DFT results

Eu2MgO3 (space group Immm), biaxial ε_∥ = -0.8%, (010) plane | DFT-PBEsol | longest distance from Eu to its first shell of neighbours 2.525 Å | strain normal to the (010) plane 0.415 %